Relaxed structures from a DFT study of the reaction O-H* + SiMe(NMe2)3 → O-SiMe(NMe2)2* + HNMe2 (first ligand exchange) on hydroxylated α-Al2O3(0001), with 15.3 bridging OH per nm²

They can include metastable forms, forms that only their symmetry keeps from distorting, and reference structures, such as a clean host or a free molecule. Many lattices were held, and may come from another functional. Learned potentials proposed many of the starting structures, and made any amorphous part.

A slab (49 Al, 5 C, 35 H, 2 N, 84 O and 1 Si atoms), relaxed in r2SCAN+rVV10 with the first 35 atoms held:
176
Lattice="12.5758 0 0 -6.2879 10.891 0 0 0 27.5" pbc="T T F"
Al 0.001 0 6
Al 8.085 1.556 6
Al 3.594 3.112 6
Al -0.897 4.668 6
Al 7.187 6.224 6
Al 2.696 7.78 6
Al -1.796 9.335 6
O 11.002 0.59 6.137
O 1.299 1.069 6.137
O 3.871 1.453 6.137
O 6.511 2.146 6.137
O 9.383 2.625 6.137
O -0.621 3.009 6.137
O 2.019 3.702 6.137
O 4.892 4.181 6.137
O 7.464 4.565 6.137
O -2.472 5.258 6.137
O 0.401 5.737 6.137
O 2.972 6.121 6.137
O 5.612 6.814 6.137
O -4.091 7.293 6.137
O -1.519 7.677 6.137
O 1.121 8.369 6.137
O 3.994 8.848 6.137
O 6.565 9.233 6.137
O -3.37 9.925 6.137
O -0.498 10.404 6.137
O 2.074 10.789 6.137
Al 5.391 1.038 7.002
Al 0.899 2.594 7.002
Al 8.984 4.149 7.002
Al 4.492 5.705 7.002
Al 0.001 7.261 7.002
Al -4.491 8.817 7.002
Al 3.594 10.373 7.002
Al 2.695 0.519 7.278
Al 10.78 2.075 7.279
Al 6.289 3.632 7.279
Al 1.798 5.188 7.281
Al -2.695 6.742 7.278
Al 5.39 8.298 7.281
Al 0.9 9.855 7.278
O 4.277 0.067 8.276
O 6.79 0.56 8.275
O 9.6 0.931 8.278
O -0.214 1.623 8.278
O 2.297 2.114 8.275
O 5.108 2.487 8.277
O 7.87 3.178 8.278
O 10.381 3.672 8.274
O 0.618 4.046 8.279
O 3.377 4.735 8.283
O 5.889 5.225 8.274
O 8.7 5.6 8.276
O -1.111 6.289 8.281
O 1.398 6.785 8.28
O 4.203 7.151 8.285
O 6.97 7.847 8.277
O -3.093 8.338 8.274
O -0.28 8.711 8.278
O 2.475 9.402 8.281
O 4.991 9.894 8.277
O -4.774 10.267 8.277
Al 8.09 1.555 9.148
Al 3.595 3.11 9.147
Al -0.895 4.665 9.15
Al 7.183 6.221 9.147
Al -1.794 9.334 9.141
Al 0.002 0 9.153
Al 2.693 7.782 9.159
Al 5.392 1.038 9.603
Al 0.899 2.595 9.608
Al 8.984 4.152 9.605
Al 4.481 5.708 9.615
Al 0 7.26 9.608
Al -4.497 8.819 9.605
Al 3.595 10.37 9.608
O -0.626 3.236 10.447
O 8.364 0.121 10.461
O 11.188 0.48 10.465
O 1.113 0.965 10.463
O 3.874 1.673 10.457
O 6.701 2.032 10.462
O 9.198 2.522 10.461
O 2.213 3.58 10.464
O 4.712 4.073 10.46
O 7.467 4.79 10.458
O -2.283 5.147 10.463
O 0.223 5.646 10.48
O 2.94 6.331 10.483
O 5.802 6.7 10.455
O 8.298 7.188 10.457
O -1.524 7.901 10.453
O 1.302 8.245 10.487
O 3.8 8.739 10.454
O 6.564 9.46 10.461
O -3.185 9.815 10.457
O -0.681 10.3 10.454
Al 2.696 0.517 11.381
Al 10.784 2.08 11.38
Al 6.299 3.63 11.376
Al 1.798 5.158 11.419
Al -2.699 6.74 11.375
Al 5.391 8.302 11.391
Al 0.905 9.852 11.378
Al 12.555 0.024 11.724
Al 8.068 1.575 11.715
Al 3.587 3.118 11.708
Al -0.907 4.692 11.715
Al 7.162 6.249 11.712
Al 2.677 7.777 11.733
Al -1.82 9.356 11.697
O 0.626 4.218 12.539
O 4.248 7.326 12.494
O -0.28 8.881 12.547
O 6.948 0.437 12.609
H 4.827 0.599 12.633
O 9.609 1.108 12.565
O -0.417 1.555 12.621
O 2.463 1.996 12.608
H 0.329 2.181 12.635
O 5.13 2.644 12.554
O 7.667 3.097 12.623
O -2.036 3.565 12.607
H 8.423 3.71 12.645
O 3.203 4.642 12.613
O 6.048 5.107 12.602
H 3.946 5.274 12.581
O 8.706 5.77 12.561
O -1.319 6.224 12.621
H -0.597 6.877 12.6
O 6.776 7.771 12.621
O -2.945 8.227 12.593
H 7.533 8.383 12.636
O 2.282 9.318 12.627
O 5.136 9.789 12.6
H 3.052 9.917 12.634
O -4.764 10.439 12.562
O -2.213 10.872 12.618
O 1.652 6.675 12.815
H 7.37 0.147 13.423
H 2.867 1.694 13.426
H -1.618 3.274 13.423
H 6.459 4.817 13.421
H -2.557 7.95 13.427
H -0.175 9.208 13.441
H 5.487 9.461 13.433
H 9.774 1.388 13.466
H 5.324 2.881 13.461
H 0.784 4.498 13.474
H 8.863 6.049 13.463
H 4.237 7.363 13.462
H -4.6 10.695 13.47
Si 1.74 6.628 14.453
H 4.289 5.116 14.822
H 2.799 3.842 14.855
H -0.408 7.791 14.943
N 1.12 5.084 15.038
H 0.959 8.923 14.984
H -0.9 5.699 15.114
N 3.343 6.976 15.082
C 0.635 7.913 15.243
H 3.052 9.062 15.227
H 5.356 6.431 15.302
H 1.344 3.043 15.438
C 1.934 3.967 15.503
C 4.357 5.999 15.455
H -0.604 4.024 15.573
C -0.208 5.046 15.647
C 3.591 8.259 15.731
H 4.662 8.495 15.665
H 0.681 7.821 16.333
H 2.263 4.082 16.547
H 4.283 5.692 16.509
H -0.201 5.317 16.714
H 3.322 8.265 16.8

A slab (49 Al, 5 C, 35 H, 2 N, 84 O and 1 Si atoms), relaxed in r2SCAN+rVV10 with the first 35 atoms held:
176
Lattice="12.5758 0 0 -6.2879 10.891 0 0 0 27.5" pbc="T T F"
Al 0.001 0 6
Al 8.085 1.556 6
Al 3.594 3.112 6
Al -0.897 4.668 6
Al 7.187 6.224 6
Al 2.696 7.78 6
Al -1.796 9.335 6
O 11.002 0.59 6.137
O 1.299 1.069 6.137
O 3.871 1.453 6.137
O 6.511 2.146 6.137
O 9.383 2.625 6.137
O -0.621 3.009 6.137
O 2.019 3.702 6.137
O 4.892 4.181 6.137
O 7.464 4.565 6.137
O -2.472 5.258 6.137
O 0.401 5.737 6.137
O 2.972 6.121 6.137
O 5.612 6.814 6.137
O -4.091 7.293 6.137
O -1.519 7.677 6.137
O 1.121 8.369 6.137
O 3.994 8.848 6.137
O 6.565 9.233 6.137
O -3.37 9.925 6.137
O -0.498 10.404 6.137
O 2.074 10.789 6.137
Al 5.391 1.038 7.002
Al 0.899 2.594 7.002
Al 8.984 4.149 7.002
Al 4.492 5.705 7.002
Al 0.001 7.261 7.002
Al -4.491 8.817 7.002
Al 3.594 10.373 7.002
Al 2.696 0.518 7.278
Al 10.78 2.074 7.278
Al 6.289 3.631 7.279
Al 1.798 5.188 7.28
Al -2.694 6.743 7.279
Al 5.39 8.299 7.28
Al 0.899 9.855 7.278
O 4.276 0.066 8.277
O 6.789 0.559 8.277
O 9.6 0.932 8.278
O -0.214 1.623 8.28
O 2.297 2.115 8.275
O 5.108 2.487 8.277
O 7.871 3.178 8.279
O 10.381 3.671 8.275
O 0.618 4.046 8.28
O 3.377 4.736 8.282
O 5.889 5.225 8.274
O 8.701 5.599 8.278
O -1.11 6.287 8.28
O 1.398 6.783 8.277
O 4.203 7.151 8.285
O 6.97 7.847 8.277
O -3.095 8.339 8.273
O -0.281 8.71 8.277
O 2.477 9.404 8.277
O 4.991 9.895 8.275
O -4.774 10.268 8.277
Al 3.597 3.109 9.146
Al -0.896 4.665 9.146
Al 7.184 6.222 9.147
Al 8.087 1.554 9.152
Al 2.691 7.785 9.152
Al -1.796 9.333 9.151
Al -6.286 10.889 9.151
Al 5.392 1.035 9.607
Al 0.9 2.593 9.605
Al 8.981 4.149 9.605
Al 4.484 5.708 9.612
Al 0 7.266 9.609
Al -4.493 8.819 9.605
Al 3.592 10.372 9.608
O -1.532 7.893 10.444
O 8.363 0.122 10.463
O 11.189 0.479 10.466
O 1.114 0.965 10.464
O 3.874 1.676 10.459
O 6.7 2.036 10.461
O 9.201 2.522 10.465
O -0.621 3.238 10.453
O 2.211 3.583 10.46
O 4.709 4.076 10.461
O 7.466 4.788 10.46
O -2.284 5.144 10.462
O 0.226 5.647 10.485
O 2.941 6.335 10.48
O 5.804 6.699 10.453
O 8.297 7.187 10.457
O 1.314 8.252 10.471
O 3.807 8.74 10.45
O 6.566 9.458 10.459
O -3.185 9.811 10.464
O -0.686 10.295 10.456
Al 2.7 0.514 11.38
Al 10.786 2.076 11.38
Al 6.295 3.629 11.379
Al 1.809 5.168 11.397
Al -2.7 6.743 11.37
Al 5.395 8.298 11.387
Al 0.896 9.853 11.391
Al 12.557 0.017 11.722
Al 8.068 1.575 11.721
Al 3.581 3.123 11.71
Al -0.916 4.691 11.709
Al 7.163 6.246 11.712
Al 2.684 7.792 11.72
Al -1.808 9.354 11.722
O 0.637 4.229 12.528
H -0.585 6.864 12.546
O 4.248 7.317 12.484
O -0.266 8.9 12.518
O 6.927 0.455 12.582
H 4.837 0.585 12.64
O 9.613 1.108 12.568
O -0.414 1.548 12.621
O 2.454 2.002 12.611
H 0.353 2.147 12.627
O 5.12 2.659 12.563
O 7.667 3.1 12.625
O -2.024 3.56 12.615
H 8.42 3.718 12.644
O 3.178 4.647 12.612
O 6.048 5.109 12.61
H 3.921 5.277 12.613
O 8.709 5.768 12.562
O -1.312 6.221 12.612
O 6.779 7.769 12.621
O -2.938 8.219 12.601
H 7.536 8.38 12.634
O 2.295 9.326 12.624
O 5.142 9.782 12.599
H 3.05 9.943 12.62
O -4.763 10.437 12.561
O -2.221 10.879 12.621
O 1.631 6.736 12.826
H 7.208 0.151 13.447
H 2.876 1.689 13.417
H -1.601 3.25 13.421
H 0.839 4.393 13.447
H 6.471 4.81 13.42
H -2.544 7.945 13.434
H 0.026 8.703 13.435
H 5.504 9.449 13.425
H 9.765 1.39 13.47
H 5.287 2.933 13.465
H 8.855 6.067 13.46
H 4.251 7.331 13.451
H -4.595 10.686 13.471
Si 1.677 6.867 14.457
H 3.581 9.214 14.895
H -1.128 6.843 14.977
N 0.552 8.122 15
H 1.766 9.837 15.031
H 1.705 4.432 15.09
H 0.042 5.059 15.084
H 3.747 5.076 15.069
N 3.291 7.136 15.089
C 1.083 5.305 15.311
H 5.103 6.137 15.433
H -1.461 8.525 15.418
C -0.743 7.7 15.531
H 4.978 8.31 15.473
C 3.883 8.387 15.539
H 0.078 10.1 15.485
C 4.028 5.985 15.603
C 0.927 9.408 15.574
H 1.141 5.465 16.394
H -0.704 7.444 16.602
H 3.64 8.637 16.583
H 1.189 9.345 16.642
H 3.878 5.827 16.683

A slab (49 Al, 5 C, 35 H, 2 N, 84 O and 1 Si atoms), relaxed in r2SCAN+rVV10 with the first 35 atoms held:
176
Lattice="12.5758 0 0 -6.2879 10.891 0 0 0 27.5" pbc="T T F"
Al 0.001 0 6
Al 8.085 1.556 6
Al 3.594 3.112 6
Al -0.897 4.668 6
Al 7.187 6.224 6
Al 2.696 7.78 6
Al -1.796 9.335 6
O 11.002 0.59 6.137
O 1.299 1.069 6.137
O 3.871 1.453 6.137
O 6.511 2.146 6.137
O 9.383 2.625 6.137
O -0.621 3.009 6.137
O 2.019 3.702 6.137
O 4.892 4.181 6.137
O 7.464 4.565 6.137
O -2.472 5.258 6.137
O 0.401 5.737 6.137
O 2.972 6.121 6.137
O 5.612 6.814 6.137
O -4.091 7.293 6.137
O -1.519 7.677 6.137
O 1.121 8.369 6.137
O 3.994 8.848 6.137
O 6.565 9.233 6.137
O -3.37 9.925 6.137
O -0.498 10.404 6.137
O 2.074 10.788 6.137
Al 5.39 1.038 7.002
Al 0.899 2.594 7.002
Al 8.984 4.149 7.002
Al 4.492 5.705 7.002
Al 0.001 7.261 7.002
Al -4.49 8.817 7.002
Al 3.594 10.373 7.002
Al 2.696 0.519 7.278
Al 10.78 2.075 7.279
Al 6.289 3.631 7.279
Al 1.798 5.188 7.281
Al -2.694 6.742 7.279
Al 5.39 8.299 7.28
Al 0.899 9.855 7.279
O 4.277 0.066 8.277
O 6.789 0.559 8.277
O 9.6 0.932 8.279
O -0.214 1.623 8.278
O 2.298 2.115 8.275
O 5.108 2.487 8.277
O 7.87 3.178 8.28
O 10.381 3.671 8.274
O 0.618 4.046 8.278
O 3.376 4.737 8.285
O 5.889 5.225 8.273
O 8.701 5.6 8.277
O -1.111 6.288 8.278
O 1.4 6.783 8.28
O 4.202 7.151 8.288
O 6.97 7.847 8.276
O -3.094 8.339 8.273
O -0.28 8.71 8.278
O 2.478 9.403 8.28
O 4.991 9.895 8.276
O -4.773 10.268 8.276
Al 0.003 0 9.148
Al 3.597 3.108 9.148
Al -0.896 4.666 9.146
Al 7.185 6.221 9.144
Al 8.087 1.555 9.152
Al 2.69 7.785 9.16
Al -1.794 9.333 9.15
Al 5.392 1.034 9.607
Al 0.9 2.594 9.606
Al 8.983 4.149 9.605
Al 4.481 5.706 9.613
Al 0.001 7.265 9.608
Al -4.489 8.82 9.603
Al 3.591 10.373 9.608
O -0.624 3.235 10.447
O -1.532 7.894 10.443
O 8.363 0.121 10.463
O 11.189 0.479 10.465
O 1.114 0.965 10.462
O 3.875 1.675 10.459
O 6.7 2.034 10.463
O 9.199 2.521 10.464
O 2.213 3.582 10.459
O 4.711 4.076 10.461
O 7.466 4.789 10.46
O -2.284 5.144 10.463
O 0.224 5.645 10.475
O 2.948 6.337 10.499
O 5.803 6.698 10.451
O 8.296 7.188 10.456
O 1.314 8.249 10.474
O 3.805 8.74 10.456
O 6.568 9.461 10.455
O -3.184 9.813 10.463
O -0.685 10.295 10.457
Al 2.701 0.516 11.381
Al 10.783 2.078 11.379
Al 6.296 3.628 11.379
Al 1.799 5.157 11.408
Al -2.701 6.741 11.368
Al 5.396 8.303 11.361
Al 0.899 9.852 11.392
Al 12.557 0.026 11.718
Al 8.068 1.573 11.723
Al 3.582 3.124 11.712
Al -0.906 4.685 11.708
Al 7.163 6.245 11.709
Al 2.677 7.784 11.74
Al -1.809 9.355 11.72
O 0.632 4.217 12.533
H -0.59 6.876 12.52
O 4.255 7.316 12.503
O -0.266 8.899 12.518
O 6.934 0.45 12.591
H 4.837 0.582 12.646
O 9.614 1.106 12.565
O -0.416 1.553 12.621
O 2.459 1.997 12.61
H 0.336 2.173 12.634
O 5.123 2.658 12.563
O 7.669 3.1 12.625
O -2.031 3.563 12.609
H 8.427 3.712 12.644
O 3.184 4.647 12.613
O 6.052 5.11 12.615
H 3.926 5.278 12.612
O 8.707 5.773 12.566
O -1.308 6.225 12.606
O 6.77 7.77 12.614
O -2.945 8.222 12.593
H 7.526 8.384 12.633
O 2.291 9.321 12.626
O 5.146 9.78 12.6
H 3.047 9.936 12.634
O -4.767 10.438 12.564
O -2.221 10.876 12.623
O 1.601 6.705 12.805
H 7.243 0.134 13.444
H 2.882 1.696 13.419
H -1.606 3.258 13.416
H 6.493 4.802 13.413
H 4.487 7.458 13.418
H -2.566 7.972 13.439
H 0.024 8.687 13.43
H 5.548 9.47 13.416
H 9.773 1.379 13.469
H 5.288 2.933 13.465
H 0.835 4.481 13.458
H 8.839 6.093 13.46
H -4.604 10.715 13.466
Si 1.548 6.718 14.44
H -1.052 5.168 14.811
H -1.393 7.055 14.923
H 3.957 6.332 14.975
N 0.48 8.009 15.003
H 3.565 8.063 15.03
N 1.042 5.149 15.054
H 1.994 9.474 15.101
H 3.017 4.418 15.169
C 3.194 7.06 15.259
H -0.373 3.657 15.417
H -1.436 8.767 15.372
H 1.761 3.231 15.488
C -0.295 4.752 15.477
C -0.879 7.827 15.495
H 0.373 10.035 15.522
C 1.075 9.195 15.615
C 2.051 4.278 15.651
H 3.072 7.002 16.346
H -0.524 5.038 16.514
H -0.918 7.559 16.562
H 2.157 4.433 16.736
H 1.285 9.062 16.688

A slab (49 Al, 5 C, 35 H, 2 N, 84 O and 1 Si atoms), relaxed in r2SCAN+rVV10 with the first 35 atoms held:
176
Lattice="12.5758 0 0 -6.2879 10.891 0 0 0 27.5" pbc="T T F"
Al 0.001 0 6
Al 8.085 1.556 6
Al 3.594 3.112 6
Al -0.897 4.668 6
Al 7.187 6.224 6
Al 2.696 7.78 6
Al -1.796 9.335 6
O 11.002 0.59 6.137
O 1.299 1.069 6.137
O 3.871 1.453 6.137
O 6.511 2.146 6.137
O 9.383 2.625 6.137
O -0.621 3.009 6.137
O 2.019 3.702 6.137
O 4.892 4.181 6.137
O 7.464 4.565 6.137
O -2.472 5.258 6.137
O 0.401 5.737 6.137
O 2.972 6.121 6.137
O 5.612 6.814 6.137
O -4.091 7.293 6.137
O -1.519 7.677 6.137
O 1.121 8.369 6.137
O 3.994 8.848 6.137
O 6.565 9.233 6.137
O -3.37 9.925 6.137
O -0.498 10.404 6.137
O 2.074 10.788 6.137
Al 5.39 1.038 7.002
Al 0.899 2.594 7.002
Al 8.984 4.149 7.002
Al 4.492 5.705 7.002
Al 0.001 7.261 7.002
Al -4.49 8.817 7.002
Al 3.594 10.373 7.002
Al 2.695 0.519 7.281
Al 10.781 2.074 7.279
Al 6.288 3.632 7.279
Al 1.8 5.186 7.281
Al -2.695 6.742 7.277
Al 5.39 8.299 7.28
Al 0.9 9.854 7.277
O 4.277 0.067 8.278
O 6.787 0.56 8.281
O 9.596 0.931 8.278
O -0.214 1.622 8.279
O 2.299 2.121 8.292
O 5.109 2.489 8.281
O 7.868 3.178 8.278
O 10.382 3.669 8.273
O 0.622 4.04 8.284
O 3.376 4.729 8.283
O 5.885 5.223 8.277
O 8.699 5.599 8.273
O -1.113 6.288 8.275
O 1.399 6.78 8.277
O 4.203 7.153 8.276
O 6.974 7.847 8.273
O -3.091 8.338 8.272
O -0.282 8.711 8.276
O 2.477 9.404 8.277
O 4.99 9.895 8.276
O -4.772 10.268 8.276
Al 8.085 1.558 9.147
Al -0.896 4.663 9.142
Al 7.183 6.223 9.149
Al -1.795 9.333 9.141
Al 0.001 -0.001 9.152
Al 3.604 3.114 9.164
Al 2.696 7.779 9.153
Al 5.393 1.042 9.607
Al 0.905 2.594 9.617
Al 8.975 4.152 9.603
Al 4.491 5.705 9.612
Al 0.003 7.255 9.602
Al -4.498 8.814 9.602
Al 3.588 10.372 9.607
O 0.205 5.619 10.449
O 5.804 6.723 10.435
O 1.309 8.254 10.45
O 8.352 0.128 10.467
O 11.183 0.475 10.466
O 1.11 0.959 10.46
O 3.876 1.666 10.464
O 6.687 2.045 10.477
O 9.203 2.518 10.452
O -0.618 3.225 10.464
O 2.211 3.597 10.521
O 4.682 4.074 10.481
O 7.464 4.799 10.451
O -2.287 5.137 10.456
O 2.969 6.315 10.472
O 8.311 7.187 10.453
O -1.517 7.892 10.455
O 3.795 8.741 10.454
O 6.562 9.46 10.452
O -3.183 9.803 10.457
O -0.688 10.297 10.468
Al 2.695 0.503 11.365
Al 10.783 2.063 11.383
Al 6.291 3.678 11.417
Al 1.774 5.188 11.394
Al -2.69 6.726 11.376
Al 5.388 8.3 11.385
Al 0.903 9.843 11.365
Al 12.551 0.005 11.727
Al 8.075 1.6 11.702
Al 3.604 3.114 11.747
Al -0.931 4.673 11.701
Al 7.188 6.262 11.718
Al 2.687 7.785 11.725
Al -1.826 9.316 11.705
O 6.019 5.172 12.501
O 8.725 5.753 12.547
H 4.476 6.417 12.533
O 1.537 6.651 12.547
O -4.763 10.416 12.549
O 6.89 0.495 12.615
O 9.592 1.096 12.567
O -0.422 1.531 12.63
O 2.461 1.954 12.573
H 0.335 2.143 12.65
O 7.671 3.106 12.607
O -2.042 3.542 12.605
O 0.597 4.229 12.601
O -1.307 6.202 12.614
H -0.542 6.807 12.598
O 4.232 7.358 12.582
O 6.786 7.785 12.599
O -2.939 8.194 12.6
H 7.528 8.414 12.616
O -0.27 8.887 12.551
O 2.258 9.327 12.609
O 5.116 9.772 12.581
H 3.025 9.928 12.643
O -2.235 10.818 12.644
H 4.888 0.41 12.655
O 5.137 2.767 12.654
H 8.398 3.749 12.665
H 5.592 1.939 12.847
O 3.2 4.574 12.83
H 7.291 0.204 13.441
H 2.821 1.645 13.407
H -1.621 3.254 13.42
H 5.801 4.964 13.434
H -2.542 7.901 13.425
H 5.406 9.41 13.423
H 9.748 1.389 13.465
H 0.639 4.663 13.456
H 8.868 5.986 13.465
H 1.752 6.392 13.469
H -0.085 9.092 13.467
H -4.591 10.635 13.466
Si 3.345 4.608 14.464
H 5.169 7.003 14.711
H 3.272 7.612 14.745
H 1.847 2.674 14.988
N 4.985 4.92 15.006
H 3.548 2.202 15.098
N 2.209 5.815 15.079
H 5.526 2.89 15.22
C 2.839 3.01 15.299
H 6.596 6.212 15.344
H 1.624 7.816 15.314
C 5.5 6.23 15.402
C 2.528 7.201 15.424
H 6.796 4.042 15.578
H 0.722 4.377 15.561
H 0.181 6.061 15.579
C 5.721 3.855 15.684
C 1.022 5.394 15.816
H 2.828 3.156 16.385
H 5.224 6.502 16.432
H 2.875 7.3 16.463
H 5.491 3.795 16.76
H 1.175 5.428 16.906
